DFT results

Compound  Case  Theory  Remark  Segregation energy from the same sort of site in bulk CoSi2 (negative if bound) (most stable site) [eV]
interstitial B at the Σ11 (113)[1-10] symmetric tilt grain boundary in fluorite CoSi2  1.07 solute atoms per nm²  DFT (r2SCAN)  not checked against measurements  -1.56